Relaxed structures from a DFT study of interstitial Na at the Si core of the basal 90° Shockley partial in SiC (P63mc)

They can include metastable forms and reference structures, such as a clean host or a free molecule. Learned potentials proposed many of the starting structures, and made any amorphous part.

The defect in the dipole's cell (C448NaSi448, charge -3, net moment 2 μB), relaxed in r2SCAN:
897
Lattice="19.5304 -20.1947 -1.4829 17.7455 20.1947 1.5496 0 0 12.3107" pbc="T T T"
C 7.017 -2.979 -0.082
Si 5.34 -2.25 -0.091
C 19.112 -17.97 0.003
Si 20.907 -17.348 -0.009
C 20.987 -15.451 0.007
C 15.691 -15.429 0.021
Si 17.462 -14.809 0.017
Si 22.779 -14.83 0.006
C 17.5 -12.911 0.026
C 22.815 -12.921 0.024
Si 15.735 -12.283 0.03
Si 21.042 -12.289 0.026
Si 26.389 -12.314 0.043
C 10.428 -10.417 0.03
C 15.735 -10.4 0.039
C 21.052 -10.392 0.038
C 26.401 -10.394 0.046
Si 13.961 -9.785 0.04
Si 19.271 -9.763 0.041
Si 24.621 -9.745 0.042
C 8.649 -7.953 0.006
C 24.618 -7.828 0.048
C 29.983 -7.833 0.05
Si 10.421 -7.36 0.038
Si 26.406 -7.169 0.049
C 31.84 -5.34 0.036
C 26.391 -5.247 0.049
Si 6.94 -4.85 -0.03
Si 28.212 -4.576 0.039
C 33.789 -2.823 0.021
C 28.275 -2.655 0.032
Si 32.035 -2.153 0.011
Si 26.05 -2.073 -0.03
C 13.94 -7.904 0.051
C 19.248 -7.866 0.052
Si 15.694 -7.263 0.056
Si 21.02 -7.231 0.051
C 10.413 -5.51 0.058
C 15.641 -5.379 0.072
C 20.961 -5.34 0.059
Si 12.139 -4.821 0.077
Si 17.387 -4.729 0.069
Si 22.731 -4.69 0.056
C 12.084 -2.938 0.119
C 17.267 -2.837 0.082
C 22.595 -2.799 0.055
Si 10.322 -2.405 0.146
Si 15.474 -2.22 0.1
Si 20.772 -2.182 0.066
C 15.245 -0.335 0.123
C 20.537 -0.301 0.068
C 25.746 -0.204 0.065
Si 18.746 0.322 0.081
Si 13.421 0.275 0.177
C 9.907 -0.575 0.432
C 8.309 -0.555 1.103
Si 7.894 -2.385 1.442
C 2.939 -0.317 1.44
Si 4.765 0.294 1.385
C 4.942 2.185 1.446
Si 6.784 2.762 1.444
Si 18.247 -17.337 1.545
C 23.659 -15.47 1.54
Si 20.111 -14.815 1.549
Si 7.769 -7.351 1.539
C 7.783 -5.495 1.523
C 4.447 -2.877 1.46
Si 2.725 -2.211 1.469
Si 36.699 0.332 1.547
C 6.82 4.676 1.496
C 12.21 9.772 1.549
Si 10.433 10.436 1.541
C 15.807 12.304 1.537
C 21.103 12.283 1.537
Si 17.591 12.93 1.534
Si 22.875 12.887 1.538
Si 12.254 12.962 1.53
C 17.657 14.821 1.52
C 22.914 14.763 1.517
Si 14.123 15.478 1.519
Si 19.446 15.452 1.512
C 19.571 17.348 1.487
Si 17.829 17.996 1.497
C 18.332 -15.443 1.553
Si 14.83 -14.785 1.561
C 14.858 -12.897 1.568
C 20.152 -12.914 1.562
C 25.489 -12.944 1.575
Si 13.089 -12.28 1.57
Si 18.382 -12.288 1.566
Si 23.713 -12.295 1.567
C 13.087 -10.41 1.576
C 18.388 -10.396 1.578
C 23.726 -10.388 1.578
Si 11.312 -9.812 1.572
Si 16.612 -9.769 1.58
Si 21.942 -9.755 1.579
Si 27.294 -9.743 1.587
C 11.302 -7.948 1.577
C 16.586 -7.878 1.592
C 21.927 -7.851 1.588
C 27.303 -7.814 1.588
Si 13.053 -7.302 1.591
Si 18.349 -7.245 1.593
Si 23.707 -7.206 1.588
Si 29.094 -7.173 1.59
C 13.018 -5.429 1.612
C 18.289 -5.358 1.605
C 23.661 -5.31 1.593
C 29.122 -5.251 1.587
Si 9.544 -4.917 1.598
Si 14.749 -4.755 1.615
Si 20.048 -4.713 1.601
Si 30.975 -4.705 1.583
Si 25.446 -4.644 1.591
C 14.647 -2.862 1.639
C 19.918 -2.821 1.607
C 31.163 -2.824 1.576
C 25.311 -2.745 1.593
Si 18.113 -2.201 1.619
Si 29.464 -2.158 1.576
Si 34.7 -2.187 1.566
Si 23.44 -2.136 1.598
Na 27.5 -1.18 1.581
C 17.898 -0.317 1.627
C 23.152 -0.271 1.6
C 34.907 -0.295 1.559
C 29.654 -0.243 1.569
Si 21.379 0.34 1.606
Si 31.41 0.369 1.568
Si 26.468 0.741 1.603
C 10.509 2.083 1.641
C 15.928 2.201 1.625
C 21.227 2.234 1.598
C 31.589 2.266 1.57
C 26.365 2.531 1.586
Si 12.298 2.764 1.633
Si 17.69 2.836 1.608
Si 22.972 2.88 1.59
Si 33.358 2.871 1.565
Si 28.158 3.011 1.576
C 12.235 4.669 1.592
C 17.609 4.726 1.588
C 22.911 4.767 1.581
C 28.175 4.874 1.576
Si 8.627 5.282 1.556
Si 14.017 5.327 1.588
Si 19.375 5.364 1.582
Si 24.659 5.436 1.579
Si 29.945 5.442 1.575
C 8.636 7.218 1.55
C 13.991 7.236 1.569
C 19.337 7.258 1.569
C 24.638 7.308 1.573
C 29.954 7.318 1.579
Si 12.203 7.86 1.563
Si 17.558 7.877 1.567
Si 22.867 7.895 1.569
Si 28.178 7.915 1.578
C 17.552 9.768 1.554
C 22.856 9.768 1.558
Si 15.779 10.404 1.55
Si 21.09 10.397 1.553
Si 26.398 10.377 1.566
C 9.561 -3.087 1.657
Si 12.865 -2.261 1.666
C 12.576 -0.38 1.743
Si 16.093 0.307 1.651
Si 10.703 0.182 1.877
Si 7.488 0.212 2.752
C 5.619 -0.359 2.897
Si 6.94 -4.85 3.047
C 7.017 -2.979 2.995
Si 5.34 -2.25 2.986
Si 2.082 0.323 2.989
C 7.688 2.106 2.974
C 2.247 2.213 3.008
Si 4.058 2.827 2.993
Si 5.93 5.332 3.036
Si 22.078 15.423 3.049
C 16.923 17.358 3.042
C 19.112 -17.97 3.081
Si 20.907 -17.348 3.069
C 20.987 -15.451 3.084
C 15.693 -15.427 3.098
Si 17.463 -14.808 3.095
Si 22.779 -14.83 3.083
C 17.5 -12.91 3.104
C 22.815 -12.921 3.102
Si 15.735 -12.283 3.108
Si 21.042 -12.289 3.103
Si 26.389 -12.314 3.12
C 10.429 -10.419 3.108
C 15.736 -10.4 3.117
C 21.052 -10.392 3.115
C 26.401 -10.394 3.123
Si 13.961 -9.785 3.118
Si 19.271 -9.763 3.118
Si 24.621 -9.745 3.119
C 8.649 -7.953 3.084
C 13.94 -7.905 3.129
C 19.248 -7.866 3.129
C 24.618 -7.828 3.126
C 29.983 -7.833 3.133
Si 10.421 -7.359 3.115
Si 15.694 -7.263 3.134
Si 21.02 -7.231 3.129
Si 26.405 -7.169 3.128
C 10.413 -5.51 3.136
C 15.641 -5.379 3.15
C 20.962 -5.34 3.137
C 31.84 -5.34 3.133
C 26.391 -5.247 3.132
Si 17.387 -4.729 3.147
Si 22.732 -4.69 3.135
Si 28.211 -4.576 3.133
C 22.595 -2.798 3.142
C 33.789 -2.823 3.118
C 28.271 -2.655 3.132
Si 20.772 -2.182 3.147
Si 32.035 -2.152 3.135
C 20.537 -0.301 3.149
C 32.274 -0.271 3.104
C 25.746 -0.206 3.133
Si 34.053 0.343 3.099
Si 23.991 0.372 3.145
Si 28.791 0.539 3.147
C 18.589 2.216 3.148
C 34.214 2.236 3.102
C 23.837 2.27 3.134
C 29.004 2.403 3.111
Si 9.539 2.69 3.135
Si 20.344 2.852 3.137
Si 30.759 2.93 3.11
C 9.528 4.625 3.111
C 14.932 4.708 3.132
C 20.267 4.74 3.123
C 30.814 4.814 3.112
C 25.529 4.862 3.131
Si 11.317 5.293 3.122
Si 16.705 5.351 3.125
Si 22.026 5.382 3.121
Si 27.298 5.462 3.119
C 11.31 7.218 3.104
C 16.67 7.25 3.108
C 21.992 7.271 3.11
C 27.292 7.329 3.116
Si 9.529 7.864 3.09
Si 14.884 7.868 3.106
Si 20.219 7.882 3.106
Si 25.518 7.909 3.113
C 9.539 9.787 3.08
C 14.885 9.767 3.092
C 20.208 9.767 3.094
C 25.511 9.774 3.106
Si 13.108 10.411 3.087
Si 18.44 10.402 3.09
Si 23.739 10.385 3.096
C 13.136 12.318 3.076
C 18.463 12.297 3.076
C 23.741 12.259 3.081
Si 14.928 12.94 3.075
Si 20.239 12.919 3.073
C 14.993 14.833 3.064
C 20.298 14.806 3.055
Si 16.794 15.464 3.057
Si 12.139 -4.821 3.154
C 12.084 -2.938 3.196
C 17.267 -2.837 3.16
Si 10.322 -2.405 3.223
Si 15.474 -2.22 3.178
Si 26.058 -2.073 3.213
C 15.245 -0.335 3.201
Si 18.746 0.322 3.161
C 13.24 2.168 3.182
Si 15.011 2.815 3.161
Si 25.536 3.004 3.155
Si 13.421 0.275 3.255
C 9.907 -0.575 3.51
C 8.309 -0.554 4.181
C 4.447 -2.877 4.537
Si 7.894 -2.385 4.52
Si 2.726 -2.211 4.547
C 2.939 -0.317 4.517
Si 4.765 0.294 4.463
C 4.942 2.186 4.523
Si 6.784 2.762 4.522
Si 18.248 -17.336 4.623
C 23.659 -15.47 4.618
C 18.332 -15.442 4.631
Si 14.83 -14.785 4.639
Si 20.111 -14.815 4.627
C 14.858 -12.897 4.645
C 20.152 -12.914 4.64
Si 13.089 -12.282 4.647
Si 18.382 -12.287 4.644
Si 23.713 -12.295 4.645
Si 11.313 -9.812 4.65
Si 7.769 -7.351 4.617
C 7.783 -5.495 4.6
C 34.906 -0.294 4.637
Si 36.698 0.333 4.624
C 31.595 2.271 4.646
Si 33.36 2.874 4.643
C 6.82 4.676 4.573
Si 8.627 5.282 4.634
C 8.636 7.218 4.628
C 13.991 7.236 4.647
C 19.336 7.258 4.647
Si 12.203 7.861 4.641
Si 17.558 7.877 4.645
Si 22.866 7.895 4.648
C 12.21 9.772 4.628
C 17.552 9.768 4.632
C 22.855 9.769 4.636
Si 10.433 10.436 4.621
Si 15.779 10.404 4.628
Si 21.09 10.397 4.631
Si 26.398 10.377 4.644
C 15.807 12.304 4.616
C 21.103 12.283 4.615
Si 17.591 12.93 4.613
Si 22.875 12.887 4.615
Si 12.254 12.962 4.619
C 17.657 14.821 4.599
C 22.914 14.763 4.595
Si 14.123 15.479 4.606
Si 19.446 15.452 4.591
C 19.571 17.348 4.566
Si 17.829 17.996 4.577
C 18.023 19.89 4.564
C 25.489 -12.944 4.652
C 13.087 -10.41 4.654
C 18.388 -10.396 4.655
C 23.726 -10.388 4.656
Si 16.612 -9.77 4.658
Si 21.942 -9.755 4.656
Si 27.294 -9.743 4.665
C 11.302 -7.949 4.655
C 16.586 -7.879 4.67
C 21.926 -7.852 4.666
C 27.302 -7.817 4.666
Si 13.053 -7.302 4.669
Si 18.349 -7.245 4.671
Si 23.705 -7.209 4.666
Si 29.09 -7.17 4.673
C 13.018 -5.429 4.689
C 18.289 -5.358 4.682
C 23.658 -5.314 4.672
C 29.111 -5.249 4.673
Si 9.544 -4.917 4.676
Si 14.749 -4.755 4.693
Si 20.047 -4.713 4.679
Si 25.441 -4.652 4.678
Si 30.944 -4.662 4.665
C 9.561 -3.087 4.735
C 14.647 -2.863 4.716
C 19.917 -2.822 4.687
C 25.291 -2.762 4.719
C 31.042 -2.77 4.657
Si 12.865 -2.261 4.743
Si 18.113 -2.201 4.698
Si 34.701 -2.186 4.651
Si 23.437 -2.142 4.692
Si 29.245 -2.029 4.66
C 17.898 -0.317 4.705
C 23.156 -0.275 4.683
C 29.686 -0.191 4.659
Si 16.093 0.307 4.729
Si 21.382 0.339 4.687
Si 31.432 0.374 4.651
Si 26.667 0.508 4.679
C 10.508 2.083 4.719
C 15.928 2.201 4.703
C 21.227 2.233 4.678
C 26.418 2.391 4.658
Si 12.298 2.764 4.71
Si 17.69 2.836 4.686
Si 22.972 2.876 4.676
Si 28.159 3.003 4.657
C 12.235 4.669 4.67
C 17.608 4.726 4.666
C 22.91 4.766 4.662
C 28.175 4.867 4.654
Si 14.017 5.327 4.666
Si 19.375 5.364 4.661
Si 24.657 5.438 4.668
Si 29.945 5.438 4.653
C 24.636 7.31 4.656
C 29.953 7.316 4.657
Si 28.178 7.913 4.657
C 12.576 -0.38 4.821
Si 10.703 0.182 4.955
Si 7.488 0.212 5.83
C 5.619 -0.359 5.975
Si 20.907 -17.348 6.147
Si 6.94 -4.85 6.125
C 7.018 -2.979 6.073
Si 5.34 -2.25 6.064
Si 2.082 0.323 6.066
C 7.688 2.106 6.052
C 2.247 2.213 6.085
Si 4.058 2.827 6.071
Si 5.93 5.332 6.114
C 14.994 14.832 6.145
C 20.298 14.806 6.133
Si 22.078 15.423 6.127
Si 16.794 15.464 6.137
C 16.924 17.358 6.123
C 19.112 -17.97 6.158
C 20.987 -15.451 6.162
C 15.693 -15.427 6.176
Si 17.463 -14.807 6.172
Si 22.779 -14.83 6.161
C 17.5 -12.91 6.182
C 22.815 -12.921 6.18
Si 15.735 -12.283 6.185
Si 21.042 -12.288 6.181
Si 26.389 -12.314 6.198
C 10.429 -10.42 6.186
C 15.736 -10.4 6.195
C 21.052 -10.392 6.193
C 26.401 -10.395 6.201
Si 13.961 -9.786 6.195
Si 19.271 -9.763 6.196
Si 24.621 -9.745 6.197
C 8.649 -7.952 6.161
C 13.94 -7.905 6.206
C 19.248 -7.866 6.207
C 24.618 -7.829 6.204
C 29.981 -7.831 6.211
Si 10.421 -7.359 6.193
Si 15.694 -7.263 6.211
Si 21.02 -7.231 6.207
Si 26.405 -7.171 6.206
C 10.413 -5.51 6.213
C 15.64 -5.379 6.227
C 20.96 -5.341 6.215
C 26.388 -5.254 6.208
C 31.83 -5.326 6.204
Si 12.139 -4.821 6.232
Si 17.386 -4.73 6.225
Si 22.73 -4.689 6.214
Si 28.191 -4.556 6.202
C 17.265 -2.838 6.237
C 22.59 -2.801 6.225
C 33.766 -2.818 6.189
C 28.179 -2.59 6.196
Si 20.771 -2.183 6.227
Si 31.993 -2.145 6.195
Si 26.21 -2.037 6.224
C 20.538 -0.303 6.227
C 32.281 -0.266 6.186
C 25.767 -0.22 6.211
Si 18.747 0.322 6.239
Si 34.056 0.344 6.179
Si 24.018 0.362 6.217
Si 28.789 0.52 6.187
C 18.589 2.216 6.226
C 34.215 2.237 6.18
C 23.848 2.26 6.207
C 29.008 2.397 6.19
Si 9.539 2.69 6.213
Si 15.01 2.815 6.239
Si 20.344 2.851 6.216
Si 25.569 2.948 6.204
Si 30.759 2.927 6.188
C 9.528 4.625 6.189
C 14.931 4.708 6.209
C 20.266 4.74 6.202
C 25.539 4.827 6.197
C 30.814 4.812 6.19
Si 11.317 5.293 6.2
Si 16.705 5.351 6.202
Si 22.025 5.381 6.199
Si 27.298 5.454 6.195
C 11.31 7.217 6.182
C 16.669 7.25 6.186
C 21.991 7.27 6.188
C 27.291 7.323 6.194
Si 9.529 7.863 6.168
Si 14.884 7.868 6.184
Si 20.218 7.882 6.184
Si 25.519 7.909 6.192
C 9.539 9.786 6.159
C 14.885 9.767 6.17
C 20.208 9.767 6.171
C 25.512 9.774 6.184
Si 13.108 10.411 6.166
Si 18.44 10.402 6.168
Si 23.74 10.385 6.174
C 13.137 12.318 6.158
C 18.463 12.297 6.153
C 23.742 12.259 6.158
Si 14.929 12.94 6.154
Si 20.239 12.918 6.151
C 12.084 -2.938 6.274
Si 10.322 -2.405 6.301
Si 15.473 -2.22 6.256
C 15.244 -0.336 6.279
Si 13.421 0.275 6.332
C 13.24 2.168 6.26
C 9.907 -0.575 6.587
C 8.309 -0.554 7.259
Si 4.765 0.294 7.541
C 4.448 -2.877 7.615
Si 7.894 -2.385 7.598
Si 2.727 -2.211 7.625
C 2.939 -0.317 7.595
C 4.942 2.186 7.601
Si 6.784 2.762 7.6
C 19.572 17.347 7.644
C 18.023 19.891 7.642
Si 18.248 -17.336 7.7
C 23.659 -15.47 7.696
C 18.332 -15.442 7.709
Si 14.83 -14.786 7.716
Si 20.111 -14.815 7.705
C 14.858 -12.897 7.723
C 20.152 -12.914 7.718
C 25.489 -12.944 7.73
Si 13.089 -12.282 7.725
Si 18.382 -12.287 7.722
Si 23.713 -12.295 7.723
C 13.087 -10.411 7.731
C 18.388 -10.396 7.733
C 23.726 -10.388 7.733
Si 11.313 -9.813 7.726
Si 16.612 -9.77 7.736
Si 21.942 -9.754 7.734
Si 27.294 -9.744 7.743
C 11.302 -7.949 7.732
C 16.585 -7.879 7.748
C 21.927 -7.851 7.743
C 27.301 -7.817 7.744
Si 7.769 -7.351 7.694
Si 13.053 -7.302 7.746
Si 18.348 -7.246 7.748
Si 23.708 -7.205 7.743
Si 29.087 -7.163 7.746
C 7.783 -5.495 7.678
C 23.662 -5.309 7.749
C 29.102 -5.234 7.742
Si 30.937 -4.655 7.739
Si 25.447 -4.633 7.747
C 31.02 -2.764 7.731
C 25.337 -2.745 7.748
Si 34.693 -2.186 7.721
Si 29.22 -2.018 7.733
C 34.91 -0.294 7.715
C 29.675 -0.187 7.722
Si 36.699 0.332 7.702
Si 31.428 0.376 7.722
C 31.595 2.272 7.725
C 26.423 2.381 7.741
Si 22.98 2.871 7.746
Si 33.36 2.874 7.721
Si 28.163 2.997 7.731
C 6.82 4.675 7.651
C 12.235 4.669 7.747
C 17.607 4.726 7.744
C 22.912 4.762 7.736
C 28.175 4.863 7.731
Si 8.626 5.282 7.711
Si 14.017 5.327 7.744
Si 19.373 5.364 7.738
Si 24.664 5.421 7.734
Si 29.944 5.436 7.73
C 8.635 7.217 7.706
C 13.991 7.236 7.725
C 19.335 7.258 7.724
C 24.639 7.299 7.728
C 29.953 7.314 7.735
Si 12.203 7.861 7.719
Si 17.557 7.877 7.723
Si 22.869 7.891 7.724
Si 28.178 7.911 7.733
C 12.209 9.772 7.706
C 17.552 9.768 7.709
C 22.857 9.766 7.714
Si 10.432 10.437 7.699
Si 15.779 10.404 7.706
Si 21.091 10.396 7.708
Si 26.399 10.378 7.722
C 15.809 12.303 7.694
C 21.104 12.282 7.692
Si 17.592 12.93 7.69
Si 22.876 12.887 7.693
Si 12.251 12.972 7.693
C 17.658 14.82 7.677
C 22.915 14.763 7.673
Si 14.114 15.484 7.681
Si 19.446 15.452 7.668
Si 17.831 17.996 7.655
C 13.017 -5.429 7.767
C 18.288 -5.359 7.76
Si 9.544 -4.917 7.753
Si 14.749 -4.755 7.771
Si 20.046 -4.714 7.756
C 9.561 -3.087 7.812
C 14.647 -2.863 7.795
C 19.911 -2.823 7.763
Si 12.865 -2.261 7.821
Si 18.11 -2.202 7.775
Si 23.473 -2.142 7.753
C 17.896 -0.318 7.782
C 23.167 -0.276 7.755
Si 16.093 0.307 7.807
Si 21.391 0.337 7.761
Si 26.658 0.5 7.756
C 10.508 2.083 7.796
C 15.927 2.201 7.78
C 21.232 2.232 7.753
Si 12.298 2.764 7.788
Si 17.689 2.836 7.763
C 12.576 -0.38 7.899
Si 10.703 0.182 8.033
Si 7.488 0.212 8.908
Si 5.34 -2.25 9.142
C 5.619 -0.359 9.052
Si 2.082 0.323 9.144
C 7.688 2.106 9.13
Si 4.058 2.827 9.148
C 19.112 -17.97 9.236
Si 20.907 -17.348 9.224
C 20.987 -15.451 9.24
Si 17.463 -14.808 9.25
Si 22.779 -14.83 9.239
C 8.649 -7.953 9.239
Si 6.94 -4.85 9.203
C 7.018 -2.979 9.151
C 2.247 2.213 9.163
Si 5.93 5.332 9.192
Si 9.529 7.863 9.245
C 9.538 9.785 9.236
C 14.885 9.767 9.247
C 20.208 9.767 9.249
Si 13.108 10.413 9.242
Si 18.441 10.402 9.245
C 13.136 12.321 9.232
C 18.464 12.296 9.231
C 23.742 12.259 9.236
Si 14.928 12.941 9.23
Si 20.24 12.918 9.228
C 14.992 14.834 9.219
C 20.299 14.805 9.21
Si 22.079 15.423 9.204
Si 16.792 15.464 9.213
C 16.919 17.359 9.197
C 15.693 -15.427 9.254
C 17.5 -12.91 9.259
C 22.815 -12.921 9.257
Si 15.735 -12.283 9.263
Si 21.042 -12.289 9.259
Si 26.389 -12.314 9.276
C 10.429 -10.419 9.263
C 15.735 -10.4 9.273
C 21.052 -10.392 9.271
C 26.401 -10.395 9.279
Si 13.961 -9.785 9.272
Si 19.271 -9.763 9.274
Si 24.621 -9.745 9.275
C 13.94 -7.905 9.284
C 19.247 -7.866 9.285
C 24.617 -7.829 9.281
C 29.981 -7.831 9.283
Si 10.421 -7.359 9.27
Si 15.694 -7.263 9.289
Si 21.02 -7.231 9.284
Si 26.405 -7.171 9.282
C 10.413 -5.51 9.291
C 15.64 -5.379 9.305
C 20.96 -5.341 9.292
C 26.388 -5.254 9.282
C 31.83 -5.326 9.275
Si 12.139 -4.821 9.31
Si 17.386 -4.73 9.303
Si 22.73 -4.689 9.287
Si 28.191 -4.556 9.281
C 17.265 -2.838 9.315
C 22.589 -2.801 9.283
C 33.766 -2.818 9.26
C 28.179 -2.59 9.279
Si 15.473 -2.22 9.334
Si 20.771 -2.183 9.296
Si 31.993 -2.146 9.262
Si 26.21 -2.038 9.27
C 20.538 -0.303 9.3
C 32.281 -0.266 9.258
C 25.767 -0.22 9.297
Si 18.747 0.322 9.314
Si 34.056 0.344 9.254
Si 24.017 0.362 9.29
Si 28.788 0.519 9.255
C 13.24 2.168 9.338
C 18.589 2.215 9.302
C 34.215 2.237 9.258
C 23.848 2.26 9.284
C 29.008 2.396 9.269
Si 9.539 2.69 9.291
Si 15.01 2.815 9.316
Si 20.344 2.851 9.289
Si 25.569 2.948 9.277
Si 30.759 2.926 9.265
C 9.528 4.625 9.267
C 14.931 4.708 9.287
C 20.266 4.739 9.277
C 25.539 4.827 9.272
C 30.814 4.812 9.269
Si 11.317 5.293 9.278
Si 16.704 5.351 9.28
Si 22.025 5.381 9.272
Si 27.298 5.454 9.27
C 11.31 7.217 9.259
C 16.669 7.25 9.264
C 21.991 7.269 9.263
C 27.291 7.323 9.271
Si 14.884 7.869 9.261
Si 20.219 7.882 9.261
Si 25.519 7.909 9.264
C 25.512 9.773 9.259
Si 23.74 10.385 9.251
C 12.084 -2.938 9.351
Si 10.322 -2.405 9.378
C 15.244 -0.336 9.356
Si 13.421 0.275 9.41
C 9.907 -0.575 9.665
C 8.309 -0.554 10.336
Si 4.765 0.294 10.618
C 4.447 -2.877 10.692
Si 7.894 -2.385 10.675
Si 2.726 -2.211 10.702
C 2.939 -0.317 10.672
C 4.942 2.185 10.679
Si 6.784 2.762 10.677
C 6.82 4.675 10.729
Si 19.446 15.452 10.745
C 19.572 17.347 10.72
Si 17.83 17.996 10.729
C 18.023 19.891 10.72
Si 18.247 -17.337 10.778
C 23.659 -15.47 10.773
C 18.332 -15.443 10.786
Si 14.83 -14.785 10.794
Si 20.111 -14.815 10.782
C 14.858 -12.897 10.801
C 20.152 -12.914 10.795
C 25.489 -12.944 10.808
Si 13.089 -12.28 10.802
Si 18.382 -12.288 10.8
Si 23.713 -12.295 10.8
C 13.087 -10.41 10.809
C 18.388 -10.397 10.811
C 23.726 -10.388 10.811
Si 11.312 -9.812 10.804
Si 16.612 -9.77 10.813
Si 21.942 -9.755 10.812
Si 27.294 -9.743 10.82
C 11.302 -7.948 10.81
C 16.586 -7.879 10.825
C 21.926 -7.852 10.821
C 27.302 -7.817 10.821
Si 7.769 -7.351 10.772
Si 13.053 -7.302 10.824
Si 18.349 -7.245 10.826
Si 23.705 -7.209 10.821
Si 29.09 -7.17 10.819
C 7.783 -5.496 10.756
C 13.018 -5.429 10.845
C 18.289 -5.358 10.838
C 23.657 -5.314 10.825
C 29.111 -5.25 10.812
Si 9.544 -4.917 10.831
Si 14.749 -4.755 10.848
Si 20.047 -4.713 10.833
Si 25.44 -4.653 10.815
Si 30.944 -4.663 10.812
C 19.917 -2.822 10.839
C 25.289 -2.763 10.776
C 31.043 -2.771 10.805
Si 34.701 -2.186 10.791
Si 23.436 -2.142 10.814
Si 29.245 -2.031 10.807
C 23.156 -0.275 10.827
C 34.906 -0.294 10.792
C 29.685 -0.192 10.786
Si 21.382 0.339 10.835
Si 36.698 0.332 10.78
Si 31.432 0.374 10.795
Si 26.665 0.508 10.831
C 21.227 2.233 10.828
C 31.594 2.271 10.804
C 26.417 2.39 10.824
Si 17.69 2.836 10.841
Si 22.972 2.876 10.816
Si 33.36 2.874 10.798
Si 28.159 3.002 10.806
C 12.235 4.669 10.825
C 17.608 4.726 10.821
C 22.91 4.766 10.81
C 28.175 4.866 10.809
Si 8.626 5.282 10.789
Si 14.017 5.327 10.821
Si 19.375 5.364 10.815
Si 24.658 5.437 10.8
Si 29.944 5.438 10.808
C 8.635 7.217 10.783
C 13.991 7.236 10.802
C 19.337 7.258 10.802
C 24.636 7.309 10.801
C 29.953 7.315 10.812
Si 12.203 7.86 10.796
Si 17.558 7.877 10.8
Si 22.867 7.895 10.8
Si 28.178 7.913 10.81
C 12.209 9.772 10.782
C 17.553 9.768 10.787
C 22.856 9.768 10.791
Si 10.432 10.437 10.773
Si 15.78 10.403 10.783
Si 21.09 10.397 10.786
Si 26.398 10.377 10.799
C 15.809 12.303 10.77
C 21.104 12.283 10.77
Si 17.592 12.93 10.767
Si 22.876 12.887 10.77
Si 12.251 12.972 10.767
C 17.658 14.82 10.752
C 22.915 14.763 10.75
Si 14.114 15.484 10.754
C 9.561 -3.087 10.89
C 14.647 -2.863 10.872
Si 12.865 -2.261 10.899
Si 18.113 -2.201 10.852
C 17.898 -0.317 10.859
Si 16.093 0.307 10.884
C 10.508 2.083 10.874
C 15.928 2.201 10.858
Si 12.298 2.764 10.866
C 12.576 -0.38 10.976
Si 10.703 0.182 11.11
Si 7.488 0.212 11.985
C 5.619 -0.36 12.13
Si 2.082 0.323 12.222
C 7.688 2.106 12.207
C 2.247 2.213 12.241
Si 4.058 2.827 12.226
C 32.273 -0.27 12.341
Si 34.053 0.343 12.334
Si 28.794 0.535 12.297
C 34.214 2.236 12.336
C 29.003 2.4 12.349
Si 30.759 2.929 12.343
Si 25.536 3.003 12.328
C 9.528 4.625 12.344
C 30.814 4.813 12.347
C 25.529 4.861 12.338
Si 5.93 5.332 12.269
Si 22.026 5.382 12.35
Si 27.298 5.462 12.346
C 11.31 7.217 12.337
C 16.67 7.25 12.341
C 21.992 7.27 12.341
C 27.292 7.329 12.349
Si 9.529 7.863 12.322
Si 14.884 7.868 12.339
Si 20.219 7.882 12.339
Si 25.518 7.909 12.342
C 9.539 9.786 12.313
C 14.886 9.767 12.324
C 20.208 9.767 12.327
C 25.511 9.773 12.337
Si 13.109 10.411 12.318
Si 18.441 10.402 12.323
Si 23.739 10.385 12.329
C 13.137 12.317 12.305
C 18.463 12.297 12.309
C 23.742 12.259 12.314
Si 14.929 12.94 12.305
Si 20.239 12.918 12.306
C 14.994 14.832 12.293
C 20.298 14.806 12.288
Si 22.078 15.423 12.282
Si 16.794 15.463 12.288
C 16.924 17.358 12.271
Si 23.991 0.372 12.363
C 13.24 2.168 12.415
C 18.589 2.216 12.38
C 23.836 2.27 12.358
Si 9.539 2.69 12.368
Si 15.011 2.815 12.394
Si 20.344 2.852 12.368
C 14.932 4.708 12.365
C 20.267 4.74 12.355
Si 11.317 5.293 12.355
Si 16.705 5.351 12.358
C 18.023 19.89 13.797
